Simulation summary

- SiH2I2* dissociation to SiHI2* + H* on the (112) face of Si-terminated tetragonal WSi2 carrying 4.8 CH3 per nm², A = 1.24 nm²: harmonic transition-state theory on RPBE//rev-vdW-DF2 (remark: the surface itself rearranges; the layer rearranges into a higher form than its reference, and a lower one may exist) log10(k_rev/s⁻¹) at 300 °C, per site at unit coverages 6.1, log₁₀ of the reaction probability per gas-surface collision at 300 °C, without blocking by the layer -23.7
- the reaction NiCl2* → NiCl* + Cl* on Si-terminated NiSi2(111) precovered with 6.1 I per nm², 1.15 nm² cell: harmonic transition-state theory on optB88-vdW//rev-vdW-DF2 (remark: the same calculation in rev-vdW-DF2 missed its lab check on clean surfaces' barriers; an adsorbed state may be short-lived; further bonds break past the saddle) log10(k_rev/s⁻¹) at 300 °C, per site at unit coverages 9.1
- the reaction Ir(Cp)* + O* → Ir(cyclo[CCHCHCHCH])* + OH* on Ir(211): harmonic transition-state theory on RPBE//rev-vdW-DF2 (remark: an adsorbate's ring lies on the surface, and has nearly left its metal) log10(k_rev/s⁻¹) at 300 °C, per site at unit coverages 5.5
- SiH2Cl2* → SiH2Cl* + Cl* on Ni/Si-terminated NiSi(111) with 1.9 Cp/nm² preadsorbed, A = 1.54 nm²: harmonic transition-state theory on r²SCAN+rVV10//rev-vdW-DF2 (remark: the same calculation in rev-vdW-DF2 missed its lab check on clean surfaces' barriers; getting through the layer probably has a higher barrier; only an estimate, as no saddle converged) log10(k_rev/s⁻¹) at 300 °C, per site at unit coverages -2.0, log₁₀ of the reaction probability per gas-surface collision at 300 °C, without blocking by the layer -0.2
- surface reaction MoF(a) → Mo(a) + F(a) over Si-terminated Mo3Si(110) precovered by Si at 14.8 per nm², A = 1.35 nm²: harmonic transition-state theory on RPBE//rev-vdW-DF2 (remark: the surface itself rearranges; the layer rearranges into a higher form than its reference, and a lower one may exist; an adsorbed state may be short-lived; the layer has a lower arrangement that the search missed; the barrier may be too high, as the path starts above the reactants' lowest state; the saddle has no imaginary mode on a rigid slab; a lower path, on which other bonds change too, may exist) log10(k_rev/s⁻¹) at 300 °C, per site at unit coverages 5.3
- the reaction Al(N(CH3)2)I2* → Al(N(CH3)2)I* + I* on Al-terminated D023-ZrAl3(110): harmonic transition-state theory on optB88-vdW//rev-vdW-DF2 (remark: the same calculation in rev-vdW-DF2 missed its lab check on barriers; no saddle was found on the path) log10(k_rev/s⁻¹) at 300 °C, per site at unit coverages 10.5, log10 γ at 300 °C, γ = reaction probability per gas-surface collision 0.0
- CCCC* → CCC* + C* on Al/Co-terminated CoAl(110): harmonic transition-state theory on rev-vdW-DF2 (remark: this method missed its lab check on barriers; the program warned about an electronic state) log10(k_rev/s⁻¹) at 300 °C, per site at unit coverages -0.8
- the reaction RhCl(CO)2* + Al* → Rh(CO)2* + AlCl* on Rh(111): harmonic transition-state theory on rev-vdW-DF2 (remark: this method missed its lab check on barriers; a ligand is bound by another atom than usual; the saddle is only one stage's, and another may be higher; DFT didn't follow the whole path) log10(k_rev/s⁻¹) at 300 °C, per site at unit coverages 4.0
- Cl loss from SiCl2I* to give SiClI* and Cl* on Si-terminated C49-TiSi2(021) (a axis shortest, b axis longest): harmonic transition-state theory on rev-vdW-DF2 (remark: this method missed its lab check on barriers; the surface itself rearranges; further bonds break past the saddle) log10(k_rev/s⁻¹) at 300 °C, per site at unit coverages 7.1
- reaction Ir(EtCp)(cod)* → Ir(cyclo[C(CHCH3)CHCHCHCH])(cod)* + H* on Al/Ir-terminated IrAl(110), cod: 1,5-cyclooctadiene: harmonic transition-state theory on rev-vdW-DF2 (remark: this method missed its lab check on barriers; an adsorbate's ring lies on the surface, and has nearly left its metal) log10(k_rev/s⁻¹) at 300 °C, per site at unit coverages -6.1
- reaction RuO(cymene)* → Ru(cymene)* + O* on Ru(10-11), cymene: p-cymene: harmonic transition-state theory on r²SCAN+rVV10//rev-vdW-DF2 (remark: the same calculation in rev-vdW-DF2 missed its lab check on barriers) log10(k_rev/s⁻¹) at 300 °C, per site at unit coverages 7.3
- the reaction Ni(C2H5)Cl* → Ni(C2H4)Cl* + H* on Al-terminated Ni2Al3(10-11): harmonic transition-state theory on optB88-vdW//rev-vdW-DF2 (remark: the same calculation in rev-vdW-DF2 missed its lab check on barriers; a bond is so stretched that an adsorbate may be little more than its pieces; the barrier may be too low, as DFT didn't follow the whole path) log10(k_rev/s⁻¹) at 300 °C, per site at unit coverages 7.6
- surface reaction Si2H6(ads) → SiH3SiH2(ads) + H(ads) on Co/Si-terminated CoSi(100) initially covered with CO at 3.4 per nm², A = 1.17 nm²: harmonic transition-state theory on rev-vdW-DF2 (remark: this method missed its lab check on clean surfaces' barriers; no saddle was found on the path) log10(k_rev/s⁻¹) at 300 °C, per site at unit coverages 8.9, log₁₀ of the reaction probability per gas-surface collision at 300 °C, without blocking by the layer 0.0
- the reaction Mo(CO)6* → Mo(CO)5* + CO* on Mo/Si-terminated tetragonal MoSi2(110): harmonic transition-state theory on optB88-vdW//rev-vdW-DF2 (remark: the same calculation in rev-vdW-DF2 missed its lab check on barriers; a pose with a barely broken bond is lower; DFT didn't follow the whole path; the saddle is mainly another motion than the bond's breaking) log10(k_rev/s⁻¹) at 300 °C, per site at unit coverages -10.4
- SiBrI3* → SiI3* + Br* on Si-terminated HfSi(210) (b < c < a): harmonic transition-state theory on RPBE//rev-vdW-DF2 (remark: an adsorbate has partly split; it probably has a faster way to split; a reactant or product has no intact minimum) log10(k_rev/s⁻¹) at 300 °C, per site at unit coverages 3.4
- the reaction Ni(CH2CHCH2)(Cp)* → Ni(cyclo[CCHCHCHCH])(CH2CHCH2)* + H* on Al-terminated NiAl(100): harmonic transition-state theory on rev-vdW-DF2 (remark: this method missed its lab check on barriers; an adsorbate's ring lies on the surface, and has nearly left its metal) log10(k_rev/s⁻¹) at 300 °C, per site at unit coverages -2.1
- the reaction TaCl* → Ta* + Cl* on Si-terminated TaSi2(10-12) precovered with 15.7 Si per nm², 1.53 nm² cell: harmonic transition-state theory on RPBE//rev-vdW-DF2 (remark: the surface itself rearranges; the layer rearranges into a lower form than its reference; an adsorbed state may be short-lived; the layer has a lower arrangement that the search missed; the layer rearranges into a higher form than its reference, and a lower one may exist; the layer is metastable; only an estimate, as no saddle converged) log10(k_rev/s⁻¹) at 300 °C, per site at unit coverages 13.1
- the reaction CH3NCH* → CH3N* + CH* on Al/Cu-terminated θ-CuAl2(101): harmonic transition-state theory on r²SCAN+rVV10//rev-vdW-DF2 (remark: the same calculation in rev-vdW-DF2 missed its lab check on barriers; a lower path, on which other bonds change too, may exist; a lower minimum than the products' lies just after the saddle) log10(k_rev/s⁻¹) at 300 °C, per site at unit coverages -2.9
- SiH2Br_ad → SiHBr_ad + H_ad on the (010) facet of ScSi terminated by both Sc and Si (axis lengths c < a < b): harmonic transition-state theory on rev-vdW-DF2 (remark: this method missed its lab check on barriers; the saddle has no imaginary mode on a rigid slab; a lower minimum than the products' lies just after the saddle) log10(k_rev/s⁻¹) at 300 °C, per site at unit coverages 13.1
- Si2H6* → SiH3SiH2* + H* on I-precovered, Si-terminated NbSi2(10-12) (5.2 I/nm²), A = 1.53 nm²: harmonic transition-state theory on optB88-vdW//rev-vdW-DF2 (remark: the same calculation in rev-vdW-DF2 missed its lab check on clean surfaces' barriers; the layer rearranges into a higher form than its reference, and a lower one may exist; no saddle, as the path falls straight to the products) log10(k_rev/s⁻¹) at 300 °C, per site at unit coverages 6.3
- surface step Si2H6* → SiH3SiH2* + H* on the Ni termination of δ-Ni2Si(100) (cell axes b < a < c) covered beforehand with 2.9 CH2CHCH2 per nm², A = 1.05 nm²: harmonic transition-state theory on r²SCAN+rVV10//rev-vdW-DF2 (remark: the same calculation in rev-vdW-DF2 missed its lab check on clean surfaces' barriers; the layer rearranges into a higher form than its reference, and a lower one may exist; an adsorbate has partly split) log10(k_rev/s⁻¹) at 300 °C, per site at unit coverages 11.0
- Al(CH3)2* + MoO2I2* → Al(CH3)2I* + MoO2I* on Mo(111): harmonic transition-state theory on RPBE//rev-vdW-DF2 (remark: a pose with a barely broken bond is lower; the barrier may be far too high, as the path may not begin at the reactant's lowest pose; the path's real top is probably higher; only an estimate, as no saddle converged) log10(k_rev/s⁻¹) at 300 °C, per site at unit coverages -0.8
- decomposition of surface-bound CO to surface-bound carbon and oxygen atoms on silicon/titanium-terminated Ti5Si3(0001): harmonic transition-state theory on RPBE//rev-vdW-DF2 (remark: the program warned about an electronic state; an adsorbed atom has sunk below the surface) log10(k_rev/s⁻¹) at 300 °C, per site at unit coverages -33.2
- reaction Ru(acac)2(CO)2* → Ru(CH3C(O)CHC(CH2)O)(acac)(CO)2* + H* on Al/Ru-terminated RuAl(110), acac: acetylacetonate: harmonic transition-state theory on RPBE//rev-vdW-DF2 log10(k_rev/s⁻¹) at 300 °C, per site at unit coverages 9.8, log10 γ at 300 °C, γ = reaction probability per gas-surface collision -10.7